[r2SCAN-D4//ωB97X-D3(BJ)] gas-phase dissociation SiH2F(NsBu2) → SiH2(NsBu2) + F (remark: not checked against measurements): bond dissociation energy at 0 K = 6.49 eV
[PBE0-D3(BJ)//ωB97X-D3(BJ)] Sb + SiH3 dissociation channel of the isolated Sb(SiH3) molecule (remark: not checked against measurements): bond dissociation energy at 0 K = 2.23 eV
[CCSD(T)//ωB97X-D3(BJ)] gas-phase dissociation ZnH(OiPr) → ZnH + OiPr (remark: not checked against measurements): bond dissociation energy at 0 K = 4.06 eV
[PBE0-D3(BJ)//ωB97X-D3(BJ)] gas-phase bond fission of RuH2F2 yielding RuH2F + F (remark: not checked against measurements; a species has a lower, rearranged form): bond dissociation energy at 0 K = 4.81 eV
[r2SCAN-D4//ωB97X-D3(BJ)] the gas-phase dissociation ZnEt(tBu) → ZnEt + tBu (remark: not checked against measurements): bond dissociation energy at 0 K = 2.21 eV
[r2SCAN-D4//ωB97X-D3(BJ)] reaction BCl3(AsH3)(g) → BCl3(g) + AsH3(g) (remark: not checked against measurements): bond dissociation energy at 0 K = -0.06 eV
[ωB97M-V//ωB97X-D3(BJ)] the gas-phase dissociation SiF(OSiH3) → Si(OSiH3) + F (remark: not checked against measurements): bond dissociation energy at 0 K = 6.62 eV
[ωB97M-V//ωB97X-D3(BJ)] gas-phase dissociation TiCl3(OPh) → TiCl2(OPh) + Cl (remark: not checked against measurements): bond dissociation energy at 0 K = 3.75 eV
[B2GP-PLYP-D3(BJ)//ωB97X-D3(BJ)] gas-phase dissociation AcOnBu → CH3CH2CH2CH2O + CH3CO, parent molecule: butyl acetate (remark: not checked against measurements): bond dissociation energy at 0 K = 4.18 eV
[PBE0-D3(BJ)//ωB97X-D3(BJ)] the gas-phase dissociation MoCl2I → MoCl2 + I (remark: not checked against measurements): bond dissociation energy at 0 K = 2.67 eV
[ωB97M-V//ωB97X-D3(BJ)] reaction PbS(g) → Pb(g) + S(g) (remark: not checked against measurements; an atom's spin-orbit lowering may be too small): bond dissociation energy at 0 K = 3.73 eV
[B2GP-PLYP-D3(BJ)//ωB97X-D3(BJ)] gas-phase dissociation SiH2F(NsBu2) → SiH2F + NsBu2 (remark: not checked against measurements): bond dissociation energy at 0 K = 4.15 eV
[PBE0-D3(BJ)//ωB97X-D3(BJ)] gas-phase dissociation InMe(OtBu) → InMe + OtBu (remark: not checked against measurements): bond dissociation energy at 0 K = 1.89 eV
[CCSD(T)//ωB97X-D3(BJ)] the gas-phase dissociation PO2(OH) → PO(OH) + O (remark: not checked against measurements): bond dissociation energy at 0 K = 4.92 eV
[CCSD(T)//ωB97X-D3(BJ)] gas-phase dissociation SnH2Ph → SnHPh + H (remark: not checked against measurements): bond dissociation energy at 0 K = 1.89 eV
[B2GP-PLYP-D3(BJ)//ωB97X-D3(BJ)] (LiBr)2(g) → 2 LiBr(g) (remark: not checked against measurements): bond dissociation energy at 0 K = 2.14 eV
[CCSD(T)//ωB97X-D3(BJ)] gas-phase bond fission of GaHBr2 yielding GaHBr + Br (remark: not checked against measurements): bond dissociation energy at 0 K = 3.74 eV
[CCSD(T)//ωB97X-D3(BJ)] gas-phase bond fission of MoHF5 yielding MoHF4 + F (remark: not checked against measurements; some of this molecule's thresholds have a large triples correction): bond dissociation energy at 0 K = 3.37 eV
[CCSD(T)//ωB97X-D3(BJ)] the gas-phase dissociation GeH3(SMe) → GeH3 + SMe (remark: not checked against measurements): bond dissociation energy at 0 K = 3.15 eV
[r2SCAN-D4//ωB97X-D3(BJ)] N + OH dissociation channel of the isolated N(OH) molecule (remark: not checked against measurements): bond dissociation energy at 0 K = 3.19 eV
[PBE0-D3(BJ)//ωB97X-D3(BJ)] the gas-phase dissociation GeHI3 → GeI3 + H (remark: not checked against measurements): bond dissociation energy at 0 K = 2.80 eV
[CCSD(T)//ωB97X-D3(BJ)] reaction WF3(OH)(g) → WF3(g) + OH(g) (remark: not checked against measurements; a ground state's spin is unsure): bond dissociation energy at 0 K = 4.60 eV
[PBE0-D3(BJ)//ωB97X-D3(BJ)] the gas-phase dissociation GeFI → GeI + F (remark: not checked against measurements): bond dissociation energy at 0 K = 5.14 eV
[B2GP-PLYP-D3(BJ)//ωB97X-D3(BJ)] gas-phase dissociation BMe(AsH3) → B(AsH3) + CH3 (remark: not checked against measurements; a ground state's spin is unsure): bond dissociation energy at 0 K = 3.69 eV
[ωB97M-V//ωB97X-D3(BJ)] reaction MnBr(CO)4(g) → MnBr(CO)3(g) + CO(g) (remark: not checked against measurements): bond dissociation energy at 0 K = 0.95 eV
[r2SCAN-D4//ωB97X-D3(BJ)] gas-phase bond fission of B(GeH3)Cl2 yielding B(GeH3)Cl + Cl (remark: not checked against measurements): bond dissociation energy at 0 K = 4.97 eV
[ωB97M-V//ωB97X-D3(BJ)] reaction SiH2(NH2)2(g) → SiH2(NH2)(g) + NH2(g) (remark: not checked against measurements): bond dissociation energy at 0 K = 4.60 eV
[CCSD(T)//ωB97X-D3(BJ)] gas-phase bond fission of CrOCl3 yielding CrCl3 + O (remark: not checked against measurements; some of this molecule's thresholds have a large triples correction): bond dissociation energy at 0 K = 4.43 eV
[CCSD(T)//ωB97X-D3(BJ)] the gas-phase dissociation PHBr → PBr + H (remark: not checked against measurements): bond dissociation energy at 0 K = 3.02 eV
[r2SCAN-D4//ωB97X-D3(BJ)] gas-phase bond fission of SnF2Br2 yielding SnFBr2 + F (remark: not checked against measurements): bond dissociation energy at 0 K = 4.48 eV
[ωB97M-V//ωB97X-D3(BJ)] reaction InO(g) → In(g) + O(g) (remark: not checked against measurements): bond dissociation energy at 0 K = 3.36 eV
[r2SCAN-D4//ωB97X-D3(BJ)] the gas-phase dissociation PHF → PF + H (remark: not checked against measurements): bond dissociation energy at 0 K = 3.03 eV